Simulation summary

[r2SCAN] Sc3Ir4Zn (P4/mmm): V/N = 15.8 Å³/atom
[r2SCAN] cubic Fe2CoSn (F-43m): V/N = 13.3 Å³/atom
[HSE06] monoclinic CrP2O7 (P2_1): V/N = 12.4 Å³/atom
[r2SCAN] monoclinic BaYF5 (C2/c): V/N = 15.0 Å³/atom